Q: What does r2SCAN ΔSCF give for an O interstitial (O<sub>i</sub>) in gallium nitride (GaN) (charge 0, atom: O with 1 N at 1.46 Å and 2 Ga at 1.81 to 1.95 Å, part of the defect) (remark: such values missed their lab check)?
A: The ΔE<sub>B</sub>(O 1s) relative to O_N (q = +1) is -0.71 eV, the O 1s initial-state CLS vs. O_N (q = +1) is -1.23 eV and the core-hole screening contribution to the O 1s binding-energy shift with respect to substitutional O_N with charge +1 is 0.52 eV.

Q: What does DD-PBE0 + transition-state theory with r2SCAN prefactors give for V_O in a-In-Ga-O (In:Ga = 1:1) (180-atom sample no. 7) (remark: a learned potential made the glass; not checked against measurements; corrected for the glass's own relaxation)?
A: The log10 of the defect diffusivity in cm²/s, charge +2, 100 °C is -20.2, the log10 of the defect diffusivity in cm²/s, charge +2, 200 °C is -16.6, the log10 of the defect diffusivity in cm²/s, charge +2, 300 °C is -14.2 and the log10 of the defect diffusivity in cm²/s, charge +2, 400 °C is -12.6.

Task: estimate the B2GP-PLYP-D3(BJ)//ωB97X-D3(BJ) result for the gas-phase dissociation SnH3(OMe) → SnH2(OMe) + H (remark: not checked against measurements).
Answer: BDE(0 K) 3.06 eV

Task: estimate the RPBE-D3//r2SCAN+rVV10 result for fluorinated m-HfO<sub>2</sub>(-111) (18.3 F/nm²) with adsorbed F<sub>2</sub> (coverage 0.76 per nm², intact) (remark: not checked against measurements; the surface is metastable, as it has a lower form; at best metastable, as a reacted form is lower in r2SCAN+rVV10).
Answer: adsorption energy (negative if bound) -0.05 eV

Q: What does r2SCAN meta-GGA give for a free-standing 0.41 nm thick (110) film of RuSi (Pm-3m) (2 atomic layers, 300 K, current along [1-10]) (remark: not checked against measurements)?
A: The ballistic Landauer conductance per unit width at μ − E<sub>F</sub> = -0.2 eV is 5.71 G₀/nm, the ballistic Landauer conductance per unit width at μ − E<sub>F</sub> = -0.1 eV is 5.49 G₀/nm, the ballistic Landauer conductance per unit width at μ − E<sub>F</sub> = +0.1 eV is 5.31 G₀/nm and the ballistic Landauer conductance per unit width at μ − E<sub>F</sub> = +0.2 eV is 5.27 G₀/nm.

Q: What does r2SCAN meta-GGA give for ZrO<sub>2</sub> (polar orthorhombic, Pca2_1) co-doped with La on 3.12% and Al on 3.12% of cation sites, with charge-compensating vacancies on 1.56% of the O sublattice (stress-free, one quasi-random Zr30LaAlO63 cell, single domain, axis 1 the long one and 3 along the polarization as counted from fluorite) (remark: not checked against measurements)?
A: The piezoelectric strain constant d<sub>33</sub> is -2.4 pm/V, the piezoelectric strain constant d<sub>31</sub> is -2.8 pm/V, the piezoelectric strain constant d<sub>32</sub> is -4.0 pm/V, the piezoelectric strain constant d<sub>15</sub> is -3.2 pm/V, the piezoelectric strain constant d<sub>24</sub> is 7.3 pm/V and the clamped-film piezoelectric coefficient d33,f along c is -4.49 pm/V.

Task: estimate the HSE06 hybrid DFT result for a Mg–vacancy defect pair (Mg<sub>Zn</sub>–V<sub>Zn</sub>) in zinc oxide (ZnO) (charge +1, spin 3/2, about Cs symmetry, nucleus: O with 2 Zn at 1.91 Å and 1 Mg at 1.92 Å, 3.44 Å from the atom with the most spin).
Answer: ¹⁷O principal hyperfine coupling constant (smallest in magnitude) -0.56 MHz, ¹⁷O A-tensor eigenvalue of intermediate magnitude -0.70 MHz, principal component of A(¹⁷O) with the largest absolute value -19.3 MHz and core-polarization contribution to the ¹⁷O isotropic hyperfine coupling constant 6.08 MHz

Task: estimate the ωB97M-V//ωB97X-D3(BJ) result for the gas-phase dissociation ZrS2 → ZrS + S (remark: not checked against measurements; a ground state's spin is unsure; spin-contaminated).
Answer: BDE(0 K) 5.02 eV

Q: What does LAK on r2SCAN geometries give for an O atom (bonded to 2 In and 1 Ga at 1.82 to 2.11 Å) in amorphous oxide of In and Ga in the atomic ratio 1:2 (defect-free, quenched sample 1) (remark: such values missed their lab check; a learned potential made the glass)?
A: The ¹⁷O quadrupole coupling constant (C_Q) is 4.61 MHz.

Task: estimate the ωB97M-V//ωB97X-D3(BJ) result for Zn(C<sub>2</sub>H<sub>5</sub>)<sub>2</sub> + HN(CH<sub>3</sub>)<sub>2</sub> → Zn(N(CH<sub>3</sub>)<sub>2</sub>)(C<sub>2</sub>H<sub>5</sub>) + C<sub>2</sub>H<sub>6</sub> (protonolysis, gas phase).
Answer: ΔH of reaction at 298 K -41.3 kJ/mol, Gibbs free energy of reaction at 100 °C and 1 bar -37.0 kJ/mol, Gibbs free energy of reaction at 200 °C and 1 bar -35.6 kJ/mol, Gibbs free energy of reaction at 300 °C and 1 bar -34.1 kJ/mol and Gibbs free energy of reaction at 400 °C and 1 bar -32.6 kJ/mol

Task: estimate the RPBE + transition-state theory with r2SCAN vibrations result for Pd-Si divacancy in Pd2Si (P-62m) (remark: the same calculation in r2SCAN missed its lab check on diffusion in compounds; the vibrations may not be converged with the k-points; a lower path may exist; may depend on the cell's size; the crystal distorts easily, so it may depend on the cell; may be far off, as the crystal is nearly unstable).
Answer: log10 of the defect diffusivity in the basal plane in cm²/s at 300 °C -9.7

Task: estimate the r2SCAN ΔSCF on r2SCAN+rVV10 geometries result for an Al atom (in AlCl3; bonded to 3 Cl, and to O of the surface; one of 2 alike) of reacted Al2Cl6 (split into 2 × AlCl3 (on O)) on silanol-terminated SiO<sub>2</sub> (α-cristobalite, (101) face) with 4.9 single ≡Si–OH sites per nm² (coverage 0.61 per nm²) (remark: not checked against measurements; other products may be lower).
Answer: Al 2p3/2 chemical shift referenced to the aluminum atom bonded to 4 Cl in the free Al<sub>2</sub>Cl<sub>6</sub> molecule -1.84 eV, Al 2p3/2 BE shift, initial-state part (reference: Al bonded to 4 Cl in gas-phase Al<sub>2</sub>Cl<sub>6</sub>) -1.32 eV and final-state effect on the Al 2p3/2 core-electron binding energy shift from Al bonded to 4 Cl in gaseous Al<sub>2</sub>Cl<sub>6</sub> -0.52 eV